First-principles data

Task: estimate the r²SCAN on r²SCAN+rVV10 geometries result for the adsorbed product of the step O-Si(OEt)3* + H2O → O-Si(OH)(OEt)2* + EtOH (earlier: Si(OEt)4 binds at O-H and loses OEt as EtOH) on hydroxylated α-cristobalite SiO₂(101) (single silanols, 4.9 OH/nm²) (coverage 0.61 per nm²) (remark: the product may have lower forms).
Answer: change in the vacuum energy level from the adsorbate-free to the adsorbate-covered surface -0.32 eV